With N12, we obtain for BaCaPb (No. 129) (remark: without LO-TO splitting) a top optical phonon of 182 cm⁻¹. With HSE12, we obtain for W18O49 (P2/m) (-0.75% biaxial strain in the (001) plane) a calculated band gap of 0.00 eV.